Computed values

At the r²SCAN level, Ga2Si2O7 in #12 (spin polarisation off) shows a V/N of 10.4 A^3/atom.
At the PBE level, SiB5C in C2/m shows a V/N of 8.3 A^3/atom.
At the PBE level, ScMn6Ga2Ge4 in P6/mmm shows a V/N of 14.2 A^3/atom.
According to r2SCAN+D4, P4OS3 in R3m has a V/N of 22.4 A^3/atom.
At the r²SCAN level, TaSiSb in #129 shows a V/N of 18.2 A^3/atom.
At the r2SCAN+U level, MnFeVO4 in P4122 shows a V/N of 11.0 A^3/atom.
At the r²SCAN level, NaCu(SO4)F in C2/c shows a V/N of 11.7 A^3/atom.
According to PBEsol, TaCoP in #62 has a V/N of 12.3 A^3/atom.